Computed values

Formula, Symmetry, Functional, Result, experiment
tetragonal SrNiSn3, I4mm, r2SCAN meta-GGA, mass density 6.79 g cm⁻³; formation energy ΔE_cp relative to the most competing phases 6 meV/atom; crystal binding energy relative to isolated atoms 3.65 eV atom⁻¹; DOS at E_F 0.35 per eV per atom, -
monoclinic Cu5Sn2Te7, C2, r²SCAN+rVV10, mass density 6.23 g cm⁻³; formation energy ΔE_cp relative to the most competing phases -21 meV/atom; crystal binding energy relative to isolated atoms 3.38 eV atom⁻¹; DOS at E_F 0.28 per eV per atom, -
monoclinic Mg2TeO5, C2/c, r²SCAN+rVV10, mass density 4.84 g cm⁻³; formation energy ΔE_cp relative to the most competing phases 11 meV/atom; crystal binding energy relative to isolated atoms 4.72 eV atom⁻¹, -
rhombohedral Mg2InSbO6, R3, r2SCAN meta-GGA, mass density 5.66 g cm⁻³; formation energy ΔE_cp relative to the most competing phases -3 meV/atom; crystal binding energy relative to isolated atoms 4.77 eV atom⁻¹, "Mg2InSbO6 (rhombohedral Mg3TeO6 type, R-3): density 5.43 g/cm³ (X-ray density)"
Ba2BiSbO6, R-3, r2SCAN meta-GGA, mass density 7.41 g cm⁻³; formation energy ΔE_cp relative to the most competing phases -42 meV/atom; crystal binding energy relative to isolated atoms 4.83 eV atom⁻¹, -
tetragonal MgHgZn2S4, I-42m, r2SCAN meta-GGA, mass density 4.61 g cm⁻³; formation energy ΔE_cp relative to the most competing phases 31 meV/atom; crystal binding energy relative to isolated atoms 3.06 eV atom⁻¹, -
HgSbAs, P3m1, r²SCAN+rVV10, mass density 8.56 g cm⁻³; formation energy ΔE_cp relative to the most competing phases 59 meV/atom; crystal binding energy relative to isolated atoms 2.15 eV atom⁻¹; DOS at E_F 0.27 per eV per atom, -
orthorhombic BaErAuTe3, Cmcm, r²SCAN+rVV10, mass density 7.85 g cm⁻³; formation energy ΔE_cp relative to the most competing phases -4 meV/atom, -